LAK on r2SCAN geometries predicts that a Ga atom (bonded to 5 O; 2.35 Å from the defect) at interstitial H (charge -1; as a hydroxyl; nearest metals Ga at 2.3 Å, In at 2.7 Å, In at 2.8 Å, In at 3.1 Å and Ga at 3.2 Å) in a-In–Ga–Zn–O with cation ratio In:Ga:Zn = 2:3:1 (remark: such values missed their lab check; a learned potential made the glass; it may ionize in a larger cell; metals trap two of the electrons, and in HSE06 such forms are almost never as stable as charge +1) has a quadrupole coupling C_Q of ⁷¹Ga of 13.3 MHz. rev-vdW-DF2 predicts that the reaction cyclo[C(CHCH2)CHCHCHCH]* → cyclo[C(CCH2)CHCHCHCH]* + H* on Ni-terminated δ-Ni2Si(100) (axes b < a < c) precovered with 15.3 Si per nm² (in-plane cell area 1.05 nm²) (remark: this method missed its lab check on clean surfaces' barriers; the surface itself rearranges; the barrier may be too high, as the path starts above the reactants' lowest state) has a reverse activation barrier from the separately adsorbed products of 1.41 eV. RPBE gives diffusion of the interstitial H along the coincidence interface of tetragonal WSi2(110) with Ta-terminated WC-type TaN(0001) (4:9 heterointerface supercell, azimuthal angle 0.2°, misfit strain of 3.1% and 2.3% accommodated in TaN) (remark: the same calculation in r2SCAN missed its lab check; an idealized interface) a migration barrier (along [-111]) of 0.65 eV, a migration barrier (in the plane, perpendicular to [-111]) of 0.65 eV, a migration barrier in the easiest direction minus the bulk's of 0.34 eV and a migration barrier in the easiest direction minus the bulk's, plus the segregation energy of -1.01 eV. r2SCAN with a full core hole predicts that an O atom (neighbours Ga at 1.89 Å (which has 5 O), In at 2.06 Å (6 O), In at 2.25 Å (5 O)) in a-In–Ga–Zn–O with cation ratio In:Ga:Zn = 2:2:1 (melt-quench model no. 6, without defects, 1 eV smearing, energy calibration from the experimental ZnO peak position) (remark: not checked against measurements; a learned potential made the glass) has a peak cross-section of the O K-edge absorption (1st of 3 peaks) of 0.98 Mb, a peak cross-section of the O K-edge absorption (2nd of 3 peaks) of 0.61 Mb and a peak cross-section of the O K-edge absorption (3rd of 3 peaks) of 0.78 Mb. r2SCAN + T-matrix and Boltzmann transport predicts that the point defect Ni_i in monoclinic ZrO2 (P21/c, no. 14) (direction-averaged, q = +2, n_def = 1e20 cm⁻³, carrier-phonon scattering not included) (remark: this method missed its lab check on dopants that give free carriers; the defect's scattering is probably a little low; the host's anharmonic force constants fit less well than usual) has a reduction of the lattice thermal conductivity at 300 K of 13 % and an added thermal resistivity at 300 K of 13 m K/kW. PBEsol ΔSCF on r2SCAN+rVV10 geometries predicts that a surface O atom (bonded to 3 Hf, and to Ru of the adsorbate; 1.4 Å below the adsorbate-free surface's top heavy atom) beside intact adsorbed RuO4 on hydroxylated m-HfO2(-111) with 2.3 terminal OH, 2.3 bridging OH and 2.3 H2O per nm² (adsorbed at an areal density of 0.76/nm²) (remark: its lab check passed, but had no case like this; a bond of the surface opens) has a core-level O 1s binding energy (from the vacuum level of the adsorbate-free surface, calibrated to one measured line) of 535.23 eV and a core-level O 1s binding-energy shift (relative to the substrate's own line) of 0.34 eV. r2SCAN+rVV10 gives the reaction Ta-O + HBr → Ta-Br + H-O of one molecule with one Ta-O bond in vitreous Ta2O5 (at one 1.9 Å bond selected for low transition-state and product energies, attacked Ta coordinated by 5 O, leaving O by 2 Ta, Ta–O–Ta angle 147°) (remark: this method missed its lab check on reaction energies; a learned potential made the glass; other bonds change too; the search is unsure in glasses with a metal; the attacked bond doesn't fully break) a reaction energy (from the free gas and the empty glass, negative if favourable) of -0.42 eV. r2SCAN+rVV10 on rescaled r2SCAN geometries gives the V_Si–N complex in NiSi2 (Fm-3m, no. 225) (relative to the vacancy-free host, N adjacent to 3 Si and 1 Ni, NH3 as N source and H2 as by-product, pure Si as reservoir for the removed Si) (remark: not checked against measurements) a solution energy (without zero-point energy) of 2.56 eV and a solution energy (with zero-point energy from r2SCAN) of 2.16 eV. r2SCAN+rVV10 gives the band of the rock of CH3 bonded to C (mixed with the rock of CH2 bonded to C and O; the 3rd highest in wavenumber of 3 such; one mode per cell) at the reacting site after the step O-H* + SiMe3(OEt) → O-SiMe2(OEt)* + CH4 on amorphous SiO2 with 4.1 OH/nm² (in-plane cell area of 1.5 nm²) (remark: one small patch, and a learned potential made the glass; the product may have lower forms) a share of the named motion in the band of 41 %. harmonic transition-state theory on rev-vdW-DF2 gives the reaction TiCpCl3* → TiCpCl2* + Cl* on Si-terminated C54-TiSi2(111) precovered with 8.8 Cl per nm² (in-plane cell area 1.36 nm²) (remark: this method missed its lab check on clean surfaces' barriers; the surface itself rearranges; the layer rearranges into a lower form than its reference; the layer has a lower arrangement that the search missed; counts from the reactant's rearranged layer; the top may be too high, as its layer is in a higher form than the reactant's; the search may have missed a lower arrangement of the layer; may include a further rebuilding of the surface; no saddle, and the path may rise further; may be too fast, as any rise to the separated fragments isn't counted) a log10 of the forward rate constant in s⁻¹ (200 °C) of -9.7, a log10 of the forward rate constant in s⁻¹ (300 °C) of -6.0 and a log10 of the forward rate constant in s⁻¹ (400 °C) of -3.5. HSE06 + one-dimensional multiphonon theory predicts that the point defect V_Ge in rutile GeO2 (total magnetic moment 2 μB for q = 0 and 1 μB for q = -1) (remark: the same atoms are lower as another defect; such values missed their lab check badly, and real capture can be far faster) has a direct multiphonon capture cross-section at 300 K (electron capture at charge 0) of 2.3e-19 cm², a direct multiphonon capture cross-section at 150 K (electron capture at charge 0) of 2e-19 cm², a direct multiphonon capture cross-section at 450 K (electron capture at charge 0) of 2.9e-19 cm², a direct multiphonon capture coefficient at 300 K (electron capture at charge 0) of 5.2e-12 cm³/s and an activation energy of the capture cross-section near 300 K (electron capture at charge 0) of 0.01 eV. HSE06 predicts that V_O + S near the interface of a-HfO2 on a-SiO2 (1.2 Å into the a-HfO2 from interface 1) (remark: one site in one model; the defect moves or rebonds away from this site) has a net spin moment (charge state +4) of 0.00 μB, a length of the S atom's shortest bond, to O (charge state +4) of 1.567 Å and an intrinsic atomic orbital (IAO) charge of the S atom (charge state +4) of 0.88 e. r2SCAN predicts that a Ga atom (with a share of the trapped electrons; neighbours O at 1.86, 1.90 and 1.94 Å; nearest metal Ga at 2.49 Å; 3.08 Å from the defect) at interstitial H (charge -1; as a hydroxyl; nearest metals Ga at 2.5 Å, Zn at 2.6 Å, Zn at 2.8 Å, Zn at 2.8 Å and Ga at 3.1 Å) in amorphous GaZnO_x (Ga/Zn = 1/1) (remark: not checked against measurements; a learned potential made the glass; metals trap two of the electrons; includes a lasting rearrangement of the glass; without the cell's charged background, about 0.2 eV higher per unit of positive charge; with the core hole its sign may differ) has an initial-state Ga 1s binding-energy shift (relative to its element's mean in the defect-free film) of 0.01 eV and an initial-state Ga 1s binding-energy shift (relative to the same atom without the defect) of 0.03 eV. HSE06 gives the point defect Ta_Al in AlN (charge 0, spin 1, about C3v symmetry, nucleus: Al with 4 N at 1.87 to 1.92 Å, 2.88 Å from the atom with the most spin, mean of 3 alike) (remark: the isotropic part lacks core polarization) an isotropic ²⁷Al hyperfine coupling a of 11.5 MHz and an axial ²⁷Al hyperfine coupling b (A∥ = a + 2b) of -0.27 MHz. r2SCAN predicts that cation-codoped polar orthorhombic Hf0.5Zr0.5O2 containing Sc (12.5% of cation sites) and Mo (6.25% of cation sites) (unstressed, one Hf13Zr13Sc4Mo2O64 special quasi-random structure, single-domain, long axis labelled 1, positive 3 along the polarization relative to the fluorite parent phase) (remark: not checked against measurements) has a piezoelectric constant d33 of -2.6 pm/V, a piezoelectric constant d31 of -8.7 pm/V, a piezoelectric constant d32 of -2.4 pm/V, a piezoelectric constant d15 of -7.6 pm/V, a piezoelectric constant d24 of 7.0 pm/V and a piezoelectric constant d33,f of a clamped film (along c) of -5.01 pm/V. r2SCAN+rVV10 predicts that an unsupported 8-cation-layer (101) slab cleaved from ferroelectric o-Hf0.5Zr0.5O2 (Pca21) (P ∥ c, alternating Hf/Zr planes, 3 H2O(ads)/37 Å² on each face) (remark: not checked against measurements; it may have no barrier to the lower form; only metastable) has a polar displacement of the cations relative to the anions in the film's middle (toward the positive face) of 0.064 Å. r2SCAN predicts that a Zn atom (bonded to 4 O; 3.11 Å from the defect) at an O vacancy holding one H (charge +1; as H on metal; the missing O was bonded to 2 In and 2 Zn; nearest metals In at 1.9 Å, Zn at 2.0 Å, Zn at 2.2 Å, In at 3.0 Å and Ga at 3.0 Å) in a-In–Ga–Zn–O with cation ratio In:Ga:Zn = 1:1:4 (remark: such values missed their lab check; a learned potential made the glass) has a quadrupole coupling C_Q of ⁶⁷Zn of 16.1 MHz and a field-gradient asymmetry η of 0.73. rev-vdW-DF2 predicts that the band of the C-C stretch of CH bonded to two C and Rh (mixed with the bend of CH bonded to two C and Rh; the highest in wavenumber of 3 such; 2 modes per cell) at the reacting site after the step RuCp2 → Ru(C5H5)* + C5H5* on bare Rh(111) surface (in-plane cell area of 1.0 nm²) (remark: not checked against measurements; the product may have lower forms) has an infrared intensity (per cell, field normal to the surface) of 0.0 km/mol. HSE06 on r2SCAN+rVV10 geometries predicts that wurtzite-type Al0.75Sc0.25N containing Zr at 6.25% of cation sites and charge-balancing cation vacancies at 2.08% of cation sites ((0001) film, in-plane biaxial strain -2%, a single quasi-random Al32Sc12Zr3N48 configuration, best (lowest) unconstrained path found for reversing P in 48 f.u.) has a computed band gap (at the transition state) of 3.3 eV. r2SCAN predicts that vacancy-assisted Cd migration in NbN (P-6m2, no. 187) (substitutional on the N site, paired with a N vacancy, chemical potentials limited by the elemental phases or spontaneous vacancy formation, competing compounds neglected) (remark: this method missed its lab check; an upper bound; a structure wasn't relaxed in its final electronic state; diffusion in real samples may be far faster) has an activation energy of diffusion with equilibrium vacancies (Nb-rich) of 4.29 eV and an activation energy of diffusion with equilibrium vacancies (N-rich) of 6.94 eV. HSE06 on r2SCAN geometries gives an In atom (bonded to 6 O at 2.10 to 2.32 Å) in a-In–Ga–Zn–O with cation ratio In:Ga:Zn = 1:2:1 (pristine, quenched model 5) (remark: such values missed their lab check, which had only other elements; a learned potential made the glass) a quadrupole coupling C_Q of ¹¹⁵In of 240 MHz. r2SCAN+rVV10 gives the band of the bend of OH bonded to Ga and In (mixed with the bend of OH bonded to two Zn; the 4th highest in wavenumber of 4 such; 2 modes per cell) at the reacting site before the step O-SiH2(NEt2)* + H2O → O-SiH2(OH)* + HNEt2 (earlier: SiH2(NEt2)2 binds at O-H and loses NEt2 as HNEt2) on amorphous InGaZnO4 with 6.9 OH/nm² (in-plane cell area of 1.2 nm²) (remark: such values missed their lab check in r2SCAN+rVV10; one small patch, and a learned potential made the glass) a harmonic wavenumber of the band's lowest mode of 742 cm-1, a harmonic wavenumber of the band's highest mode of 771 cm-1, a harmonic wavenumber (as seen by a field normal to the surface) of 753 cm-1 and a harmonic wavenumber (as seen by a field parallel to the surface) of 762 cm-1. PBE0-D4//rev-vdW-DF2 predicts that solid Ta(C2H6NO)(NMe2)4 (C2H6NO has SMILES CN(C)[O-]) (molecular crystal, space group Pca21, 8 formula units per primitive cell) (remark: the same calculation in rev-vdW-DF2 missed its lab check on differences between like compounds) has a static sublimation energy (no vibrations) of 83.5 kJ/mol, a sublimation enthalpy at 298 K (estimated as the static energy minus 2RT) of 78.6 kJ/mol and a D4 dispersion part of the static sublimation energy of 91.7 kJ/mol. HISS + transition-state theory with r2SCAN prefactors gives interstitial H in amorphous In-Mg-O with an In/Mg atomic ratio of 5/1 (model 3 (145 atoms/cell)) (remark: a learned potential made the glass; the activation energy is too high, to judge by measurements on In-Ga-Zn oxides) an activation energy of the defect's diffusivity (charge +1, 100 to 400 °C) of 1.45 eV and a log10 of the diffusivity's Arrhenius prefactor in cm²/s (charge +1, 100 to 400 °C) of -1.1.